DFT results

With AM05, we obtain for wolframite-type magnesium tungsten oxide in P2/c (-0.8% biaxial strain in the (100) plane) a computed min. direct gap of 3.358 eV. When unstrained MgWO4 (wolframite, P2/c) is measured, the band gap is 4.06 eV (direct, optical absorption). Calculations on carbon (C) in Fd-3m with DFT-PBE yield a computed min. direct gap of 5.587 eV. When it is measured, the smallest direct gap is 7.3 eV (diamond, Γ25'v to Γ15c).